Computed values

## cubic NbNi5 [F-43m, No. 216], molybdenum-on-niobium substitution (MoNb), 1 in every 4 substituted
SG4 results
density of states within about 0.4 eV of the Fermi energy: 0.928 states/eV per atom

## scheelite LuNbO4 [I41/a], (001) surface, 10.7 Å film
rev-vdW-DF2 results
remark: doubtful: it includes the strain energy of another functional's geometry
specific surface energy: 1.06 J m-2

## orthorhombic ScTi3 [Pmmn, No. 59], (001) surface, d_slab = 10.4 Å
DFT-PBEsol results
density of states within about 0.2 eV of the Fermi energy: 1.512 states/eV per atom

## monoclinic RuOs2Pd4 [C2/m, No. 12]
DFT-PBEsol results
calculated bandgap: 0.00 eV